Crystal; Symmetry; Theory; Result
monoclinic SnGe2SSe5; Cm, monoclinic; r2SCAN+D3(BJ); "mean distance from Sn to its 6 nearest neighbours 2.664 Å; mean distance from Ge to its 6 nearest neighbours 2.543 Å"
orthorhombic Sn3GeTe4; Amm2, orthorhombic; r2SCAN+rVV10; mean distance from Sn to its 6 nearest neighbours 3.134 Å
monoclinic Sr2Ca2Sn3PbTe8; C2/m, monoclinic; hybrid DFT (HSE06); "mean distance from Sn to its 6 nearest neighbours 3.214 Å; mean distance from Pb to its 6 nearest neighbours 3.283 Å"
triclinic Y4Pt4GaSn5; P1, triclinic; DFT (r2SCAN); mean distance from Sn to its 6 nearest neighbours 2.899 Å
monoclinic Zr3SnS8; Cm, monoclinic; r2SCAN+D3(BJ); "mean distance from Sn to its 6 nearest neighbours 2.571 Å; mean distance from Zr to its 6 nearest neighbours 2.567 Å"
monoclinic GeSnO4; P21/c, monoclinic; DFT (r2SCAN); mean distance from Sn to its 6 nearest neighbours 2.051 Å
monoclinic Sc8SnSiGe2S4; C2/m, monoclinic; DFT (PBEsol); "mean distance from Sn to its 6 nearest neighbours 2.782 Å; mean distance from Si to its 6 nearest neighbours 2.693 Å"
monoclinic Sn5PbSe8; C2/m, monoclinic; rVV10; "mean distance from Sn to its 6 nearest neighbours 2.965 Å; mean distance from Pb to its 6 nearest neighbours 3.044 Å"